Calculated properties

Cs2 F4 Pb1 (I4/mmm, #139) by r2SCAN => calculated minimum direct band gap 3.83 eV, calculated band gap including spin-orbit coupling 3.03 eV